DFT results

compound & system & functional & remark & vacuum level (VL) shift due to the adsorbate, referenced to the adsorbate-free surface [eV] \\
\hline
hydroxylated monoclinic HfO2(-111) surface (2.3 terminal OH/nm², 2.3 bridging OH/nm²) & intact adsorbed NF3, coverage 0.76 per nm² & r²SCAN on r²SCAN+rVV10 geometries & at best metastable, as a reacted form is lower & -0.10 \\
a-SiO2 (4.1 OH/nm²) & intact adsorbed AlMe2Cl, coverage 0.69 per nm² & r²SCAN on r²SCAN+rVV10 geometries & one small patch, and a learned potential made the glass; the surface is metastable, as it has a lower form & 0.47 \\
Si(100)-(2×1):H,OH with one of each on every dimer and all OH along the same edge of the row & reacted XeF2 (split into Xe (with no bond to the surface) and 2 × F (on Si)), coverage 0.85 per nm² & r²SCAN on r²SCAN+rVV10 geometries & other products may be lower & 0.53 \\
amorphous Al2O3 bearing 7.2 fluorine atoms per square nanometer & intact adsorbed SiH2Cl2, coverage 0.90 per nm² & r²SCAN on r²SCAN+rVV10 geometries & one small patch, and a learned potential made the glass; the surface is metastable, as it has a lower form & -0.41 \\
β-Si3N4 (0001) with surface densities of 6.0 nm⁻² for NH2 and 6.0 nm⁻² for NH & intact adsorbed Hf(OEt)4, coverage 0.67 per nm² & r²SCAN on r²SCAN+rVV10 geometries & - & 0.21 \\